HISS gives a Ga vacancy near the interface of SiO2 on GaN(1-100) (4.3 Å into the GaN from interface 2, at a site bonded to 4 N) (remark: one site in one model; the defect moves or rebonds away from this site; not converged with the cell's size; the same calculation in HSE06 missed its lab check) a (+4/+3) charge transition level above the VBM of GaN of 0.41 eV and a (+3/0) charge transition level above the VBM of GaN of 1.16 eV. TASK predicts that Se on the N site of a two-Si-coordinated N dangling bond near the interface of Si3N4 on the polar surfaces of GaN (2.5 Å deep in a-Si3N4 on N-face GaN (000-1), interface 2) (remark: one site in one model; the same calculation in HSE06 missed its lab check) has a (+1/0) charge transition level above the VBM of GaN of 1.14 eV.